Co3Al4 (space group C2/m), (001) surface, 9.0 Å film by PBEsol => surface energy γ 1.9 J/m^2
lithium scandium telluride (LiScTe<sub>2</sub>) (space group R3m), (11-20)-oriented surface, thickness t = 9.2 Å by PBE (remark: doubtful: it includes the strain energy of another functional's geometry) => surface energy γ 0.0 J/m^2
hexagonal Na<sub>3</sub>Bi(0001) surface (space group P6<sub>3</sub>/mmc), thickness t = 11.2 Å by PBEsol => surface energy γ 0.4 J/m^2
ordered Sc<sub>0.5</sub>In<sub>0.5</sub>N(010) surface (space group C2/m), thickness t = 8.1 Å by vdW-DF-cx (remark: doubtful: it includes the strain energy of another functional's geometry) => surface energy γ 2.5 J/m^2
Li1 S3 Sb1 Sr1(010) surface (space group P2<sub>1</sub>/c), thickness t = 12.4 Å by r2SCAN+SOC (remark: doubtful: it includes the strain energy of another functional's geometry) => surface energy γ 0.7 J/m^2
ordered Hf<sub>0.5</sub>Ti<sub>0.5</sub>C(10-10) surface (space group R-3m), thickness t = 5.5 Å by r²SCAN (remark: doubtful: it includes the strain energy of another functional's geometry) => surface energy γ 4.1 J/m^2
ordered Mg<sub>0.5</sub>Zn<sub>0.5</sub>O(010) surface (space group C2/m), thickness t = 4.5 Å by r²SCAN => surface energy γ 2.2 J/m^2
ordered Ga<sub>0.2</sub>Al<sub>0.8</sub>As(010) surface (space group Cm), thickness t = 4.0 Å by r2SCAN+D4 (remark: doubtful: it includes the strain energy of another functional's geometry) => surface energy γ 0.8 J/m^2
corundum-type In<sub>2</sub>O<sub>3</sub>(0001) surface (space group R-3c), thickness t = 4.9 Å by PBE+D3 (remark: doubtful: it includes the strain energy of another functional's geometry) => surface energy γ 1.3 J/m^2
ordered Si<sub>1.5</sub>Ge<sub>0.5</sub>C(110) surface (space group C222<sub>1</sub>), thickness t = 9.1 Å by PBEsol => surface energy γ 1.4 J/m^2
KAgSiO3 (space group C2/c), (001) surface, 7.5 Å film by PBE (remark: doubtful: it includes the strain energy of another functional's geometry) => surface energy γ 0.3 J/m^2
RuNiGe2 (space group P21), (100) surface, 9.5 Å film by MACE-MPA-0 (machine-learned potential) => surface energy γ 1.2 J/m^2